Ni_2/1T-PtSe2 (monolayer), most stable three-dimensional or standing geometry / r²SCAN+rVV10 / r_min(Ni-Ni) within the cluster: 2.27 Å / minimum distance to surface Se atoms: 2.19 Å / Q_Bader of the cluster: 0.51 e / cluster net spin magnetic moment from Hirshfeld analysis: 1.2 μB / cluster adhesion energy referenced to the unrelaxed gas-phase cluster in its supported shape (positive means bound): 2.67 eV
excess chlorine atom in a-W36Si14N50, mean of per-cell values, equilibrium occupation probability of 0.5 for the minimum-energy site, ideal gaseous Cl2 / DFT (r2SCAN) (remark: not checked against measurements; a cell of the glass isn't fully settled; a site's energy may be too low, if the glass itself settled; a most stable site has a host atom moved to another place, and a lower one may have been missed; a learned potential made the glass) / lg(p_gas/bar) at 25 °C: -35.4 / lg(p_gas/bar) at 100 °C: -26.4 / lg(p_gas/bar) at 400 °C: -10.7
the gas-phase ligand exchange HfF4 + Ga(CH3)3 → Hf(CH3)F3 + Ga(CH3)2F / collision-limit rate theory on r²SCAN-D4//ωB97X-D3(BJ) (remark: not checked against measurements; no saddle was found, and the real rate may be far lower) / log10 of an upper limit on the rate constant (cm³ molecule⁻¹ s⁻¹) at 100 °C in the high-pressure limit: -19.8 / log10 of an upper limit on the rate constant (cm³ molecule⁻¹ s⁻¹) at 200 °C in the high-pressure limit: -17.3 / log10 of an upper limit on the rate constant (cm³ molecule⁻¹ s⁻¹) at 300 °C in the high-pressure limit: -15.7 / log10 of an upper limit on the rate constant (cm³ molecule⁻¹ s⁻¹) at 400 °C in the high-pressure limit: -14.6
TiTaN2 in I41/amd, interstitial Zn, an ordered alloy / DFT (r2SCAN) / QTAIM atomic charge q(Zn): 0.86 e / local magnetic moment on Zn: 0 μB / relaxation volume: 20.7 Å^3 / shortest zinc-nitrogen distance: 1.87 Å / shortest zinc-titanium distance: 2.26 Å / shortest zinc-tantalum distance: 2.42 Å